{"formula": "CoPbSO", "sg": "Cmcm", "xc": "GGA-PBE", "crystallographic density Dx [g/cm3]": 7.291, "mean distance to the closest neighbouring atom [angstrom]": 2.239, "cell length a [angstrom]": 3.886, "b [angstrom]": 12.26, "c-axis length [angstrom]": 6.009, "average nearest-neighbor distance at the 10-coordinate Pb site [angstrom]": 3.029}
{"formula": "BaPbTi2O6", "sg": "Amm2", "xc": "GGA-PBEsol", "crystallographic density Dx [g/cm3]": 7.009, "mean distance to the closest neighbouring atom [angstrom]": 2.037, "cell length a [angstrom]": 3.922, "b [angstrom]": 7.863, "c-axis length [angstrom]": 8.239, "average nearest-neighbor distance at the 12-coordinate Pb site [angstrom]": 2.844}
{"formula": "Ni3PtSi8", "sg": "R-3m", "xc": "GGA-PBE", "crystallographic density Dx [g/cm3]": 5.792, "mean distance to the closest neighbouring atom [angstrom]": 2.358, "cell length a [angstrom]": 3.921, "c-axis length [angstrom]": 38.50, "average nearest-neighbor distance at the 8-coordinate Pt site [angstrom]": 2.485}
{"formula": "Al2PAs", "sg": "Pmn21", "xc": "r²SCAN", "crystallographic density Dx [g/cm3]": 3.061, "mean distance to the closest neighbouring atom [angstrom]": 2.392, "cell length a [angstrom]": 3.944, "b [angstrom]": 7.893, "c-axis length [angstrom]": 5.571, "average nearest-neighbor distance at the 4-coordinate Al site [angstrom]": 2.415}
{"formula": "NbHf2Sr3O9", "sg": "P4/mmm", "xc": "GGA-PBE", "crystallographic density Dx [g/cm3]": 6.811, "mean distance to the closest neighbouring atom [angstrom]": 2.221, "cell length a [angstrom]": 4.110, "c-axis length [angstrom]": 12.37, "average nearest-neighbor distance at the 6-coordinate Nb site [angstrom]": 2.047}
{"formula": "CdSiSe3", "sg": "Cm", "case": "at 1.5 GPa", "xc": "rVV10", "crystallographic density Dx [g/cm3]": 5.101, "mean distance to the closest neighbouring atom [angstrom]": 2.448, "average Cd-site bond length (first coordination sphere) [angstrom]": 2.807}
{"formula": "VMnS3", "sg": "C2/m", "xc": "rev-vdW-DF2", "crystallographic density Dx [g/cm3]": 3.551, "mean distance to the closest neighbouring atom [angstrom]": 2.234, "cell length a [angstrom]": 6.091, "b [angstrom]": 10.65, "c-axis length [angstrom]": 6.143, "conventional unit-cell parameter β [deg]": 108.5}
{"formula": "CsAuO", "sg": "Cmcm", "xc": "GGA-PBEsol", "crystallographic density Dx [g/cm3]": 6.453, "mean distance to the closest neighbouring atom [angstrom]": 2.331, "cell length a [angstrom]": 5.797, "c-axis length [angstrom]": 5.809, "average nearest-neighbor distance at the 2-coordinate Au site [angstrom]": 2.015, "expt.": "CsAuO (tetragonal, KAgO type, I-4): density = 7.21 g/cm³ (X-ray)"}